First-principles data

N on the As site in monoclinic Ti₂Rh₂SbAs (space group Pm, monoclinic) (crystallographic site 1a located at 0.25, 0, 0.24) was studied in HSE, where its (3-/4-) charge transition level above the VBM equals 1.19 eV and its (3-/4-) charge transition level below the CBM equals 0.30 eV.
A B monovacancy in monoclinic Tm₄O₄(BO₃)Cl (space group P2₁/c, monoclinic) was studied in r2SCAN with HSE06 band edges (remark: 4f levels left out), where its (-/3-) charge transition level above the VBM equals 2.95 eV and its (-/3-) charge transition level below the CBM equals 3.58 eV.